- LaRh₂Si₂ (I4/mmm): N12 mean density of states in a window of roughly ±0.2 eV centred on EF 0.562 states/eV per atom
- AuGaMg₂Sr (I4mm), (100)-oriented surface, film thickness 8.9 Å: optB88-vdW mean density of states in a window of roughly ±0.2 eV centred on EF 0.676 states/eV per atom
- HfMoSe₈Sn₂ (C2/m), sheet, 1 layer thick: DFT-PBEsol (remark: not the ground state) mean density of states in a window of roughly ±0.2 eV centred on EF 0.550 states/eV per atom, largest single-site spin moment (m_max) 0.000 μB
- Ga2Al3O8 (C2/m), (100) surface, 9.0 Å film: r2SCAN+D3(BJ) mean density of states in a window of roughly ±0.2 eV centred on EF 0.591 states/eV per atom
- GeScTe (P4/nmm), (100)-oriented surface, film thickness 5.7 Å: DFT-PBEsol (remark: doubtful) mean density of states in a window of roughly ±0.2 eV centred on EF 0.641 states/eV per atom
- rutile MoO2 (P42/mnm): HISS mean density of states in a window of roughly ±0.2 eV centred on EF 0.196 states/eV per atom
- Cu₂P (Fm3̄m), (111)-oriented surface, film thickness 6.2 Å: r2SCAN+D3(BJ) mean density of states in a window of roughly ±0.2 eV centred on EF 0.787 states/eV per atom
- FeAu4, (101) film, about 8 Å thick ({551} on the underlying cubic axes), with Hg for the outermost Au: DFT (LDA) mean density of states in a window of roughly ±0.2 eV centred on EF 0.733 states/eV per atom, spin polarisation of the electronic states near the Fermi level -55.44 %, largest single-site spin moment (m_max) 2.905 μB
- Ag₂InY₃ (P4/mmm), (101)-oriented surface, film thickness 6.8 Å: DFT-PBEsol mean density of states in a window of roughly ±0.2 eV centred on EF 0.991 states/eV per atom
- BiMg₅Rh₆, (010) film, ~13 Å thick ({110} of the parent cubic lattice), outermost Mg replaced by Zn: DFT-HSE06 mean density of states in a window of roughly ±0.2 eV centred on EF 0.317 states/eV per atom
- Fe₃Ni₂Pt (P4/mmm), (110)-oriented surface, film thickness 7.3 Å: DFT-HSE06 mean density of states in a window of roughly ±0.2 eV centred on EF 0.288 states/eV per atom, largest single-site spin moment (m_max) 3.473 μB
- FMnSe (P3m1), sheet, 3-layer slab: r2SCAN+rVV10 mean density of states in a window of roughly ±0.2 eV centred on EF 0.316 states/eV per atom, spin polarisation of the electronic states near the Fermi level 99.99 %, largest single-site spin moment (m_max) 4.008 μB
- AuPt₃ (Pmmm): TASK mean density of states in a window of roughly ±0.2 eV centred on EF 1.285 states/eV per atom, mean Fermi velocity ⟨vF⟩ 3.262 10⁵ m/s
- BaBi₂Sn, (001) film, ~9 Å thick, indexed on the ordered crystal's axes, outermost Bi replaced by P: rMS-RPBEl (remark: doubtful: the cells may differ in a second way, such as a distortion that only some of them made, so their differences needn't come from the stated change) mean density of states in a window of roughly ±0.2 eV centred on EF 0.579 states/eV per atom
- Al₃PtRhRu (Amm2), (010)-oriented surface, film thickness 6.2 Å: DFT-r2SCAN mean density of states in a window of roughly ±0.2 eV centred on EF 0.445 states/eV per atom
- AlMgY₄Zn₂ (R3̄m): r2SCAN+D3(BJ)-ATM mean density of states in a window of roughly ±0.2 eV centred on EF 0.860 states/eV per atom
- Pd2Sn4Sb (R-3m), (0001) surface, 9.5 Å film: r2SCAN+SOC mean density of states in a window of roughly ±0.2 eV centred on EF 0.469 states/eV per atom
- ClSc (R3̄m), sheet, 2-layer slab: HSE06+D3(BJ) mean density of states in a window of roughly ±0.2 eV centred on EF 1.056 states/eV per atom
- B19 PtV, (001)-oriented surface, film thickness 9.5 Å: DFT-r2SCAN mean density of states in a window of roughly ±0.2 eV centred on EF 1.235 states/eV per atom
- Ni₂SnZr (Fm3̄m), (110)-oriented surface, film thickness 11.0 Å: DFT-HSE06 mean density of states in a window of roughly ±0.2 eV centred on EF 0.427 states/eV per atom
- Ag₂Mg₃Rh (P3̄m1), (101̄0)-oriented surface, film thickness 3.9 Å: DFT-HSE06 mean density of states in a window of roughly ±0.2 eV centred on EF 0.273 states/eV per atom
- AuCaIn₂ (Cmcm): DFT-PBEsol (remark: doubtful) mean density of states in a window of roughly ±0.2 eV centred on EF 0.330 states/eV per atom
- BRu (Immm), (100)-oriented surface, film thickness 8.7 Å: r2SCAN+SOC mean density of states in a window of roughly ±0.2 eV centred on EF 0.412 states/eV per atom
- AlMg₂Pt (P6₃/mmc), (112̄0)-oriented surface, film thickness 10.9 Å: DFT-PBEsol mean density of states in a window of roughly ±0.2 eV centred on EF 0.461 states/eV per atom